Calculated properties

## layered hexagonal (held flat) GaN with Ca on 16.7% of the cation sites and Hf on 16.7% of the cation sites, clamped to the wurtzite phase's (0001) plane at +2% biaxial strain, one quasi-random Ga32Ca8Hf8N48 cell
r2SCAN+rVV10 results
average AIM (Bader) charge of Ga: 1.65 e
average AIM (Bader) charge of Ca: 1.42 e
average AIM (Bader) charge of Hf: 2.35 e
average AIM (Bader) charge of N: -1.73 e

## Zn-Si co-doped wurtzite GaN with 16.7% Zn and 16.7% Si on the cation sites, (0001) film at +2% biaxial strain, one quasi-random Ga32Zn8Si8N48 cell
r2SCAN+rVV10 results
average AIM (Bader) charge of Ga: 1.67 e

## rs-GaN with 12.5 cation% Be and 12.5 cation% Sn, stress-free, one quasi-random Ga36Be6Sn6N48 cell
r2SCAN+rVV10 results
average AIM (Bader) charge of Ga: 1.74 e
average AIM (Bader) charge of Sn: 2.23 e
average AIM (Bader) charge of Be: 1.73 e
average AIM (Bader) charge of N: -1.80 e

## layered hexagonal phase of GaN with an indium cation fraction of 16.7%, constrained to stay flat, clamped to the wurtzite phase's (0001) plane at -1% biaxial strain, one quasi-random Ga40In8N48 cell
r2SCAN+rVV10 results
average AIM (Bader) charge of Ga: 1.67 e
average AIM (Bader) charge of In: 1.64 e
average AIM (Bader) charge of N: -1.67 e

## GaN in the flat-layer P6_3/mmc-type hexagonal structure (planarity imposed), with Zn on 25% and Mo on 8.33% of cation sites, stress-free, one quasi-random Ga32Zn12Mo4N48 cell
r2SCAN+rVV10 results
average AIM (Bader) charge of Ga: 1.69 e
average AIM (Bader) charge of Mo: 2.21 e
average AIM (Bader) charge of Zn: 1.15 e
average AIM (Bader) charge of N: -1.60 e

## GaN in the flat-layer P6_3/mmc-type hexagonal structure (planarity imposed), with Ca on 4.17% and Ge on 4.17% of cation sites, stress-free, one quasi-random Ga44Ca2Ge2N48 cell
r2SCAN+rVV10 results
average AIM (Bader) charge of Ga: 1.70 e
average AIM (Bader) charge of Ca: 1.42 e
average AIM (Bader) charge of Ge: 2.10 e
average AIM (Bader) charge of N: -1.70 e

## rock salt GaN with Zn on 25% of the cation sites and W on 8.33% of the cation sites, stress-free, one quasi-random Ga32Zn12W4N48 cell
r2SCAN+rVV10 results
average AIM (Bader) charge of Ga: 1.74 e
average AIM (Bader) charge of Zn: 1.21 e
average AIM (Bader) charge of W: 2.60 e
average AIM (Bader) charge of N: -1.68 e